- PbI2 (No. 11): r2SCAN, of the electrons alone double refraction 0.230, optical refractive index 2.496 [expt.: PbI2 (P-3m1): refractive index 2.7]
- Sc2RuSi (No. 225): a learned potential, on a structure that the potential relaxed and DFT didn't mean atomic volume of the structure optimised with a machine-learned potential and not with DFT 16.69 Å³ per atom, energy of formation ΔE_f from a machine-learned interatomic potential at the geometry optimized with that potential rather than DFT -0.596 eV per atom, ΔE_MLIP vs. competing phases (MLIP-relaxed, not DFT-relaxed) 179 meV atom⁻¹
- Cs2SnCl4 (No. 139): r2SCAN+rVV10 with independent particles and HSE06's gap ε_∞ (IPA) 3.78, polarization anisotropy of the absorption onset 1.13 eV, maximum theoretical power conversion efficiency (PCE) of a solar absorber layer 500 nm thick 23.3 %, absorption coefficient at 589 nm 9.44 per μm
- AgP2 (No. 14): r2SCAN meta-GGA hole effective mass in the heaviest direction 0.94 m_0, energy separation to the next band at the valence band maximum 0.93 eV, minimum CB to CB+1 separation ΔE_min around the CBM 0.18 eV, minimum splitting between the top two valence bands near the VBM 0.66 eV, abs(E_c↑ − E_c↓) 0.00 eV, absolute VBM offset between spin channels 0.00 eV
- Ac2Ni2I (No. 166): phonons alone in PBEsol, at 300 K electron λ_mfp(300 K) 4.5 nm
- ordered ZnSe0.5S1.5 (No. 4): HSE06 hybrid DFT calculated E_g^dir 2.57 eV
- H3B3O3 (No. 146): BSE on r2SCAN linear dichroism in O K-edge XAS 7.194 Mb, BSE core-exciton binding energy of the first O K-edge peak 3.7 eV
- CsSbF6 (No. 148), gap: HSE06, wavelength: 589, thickness: 500: an independent-particle absorption spectrum (r2SCAN, shifted to HSE06's gap) calculated absorption onset relative to the band gap 0.35 eV, polarization anisotropy of the absorption onset 0.26 eV
- PdPtP4 (P21/c): r2SCAN+rVV10 static dielectric constant κ 24.7
- Hg2GeSe2S2 (No. 5): r2SCAN meta-GGA minimum directional electron effective mass 0.13 m_0, heaviest principal electron mass 0.17 m_0, m*_DOS,e 0.15 m_0, interband spacing to the next-higher band at the electron band edge 1.68 eV, minimum CB to CB+1 separation ΔE_min around the CBM 1.58 eV, effective hole mass m_h* along the direction of smallest mass 0.23 m_0
- Cs2Se3S2 (Cmc21): r2SCAN meta-GGA formation energy per atom -0.71 eV per atom
- Ba4Sn3SiO12 (No. 229): r2SCAN meta-GGA mass per unit volume 7.07 g/cm3, cohesion energy 5.36 eV per atom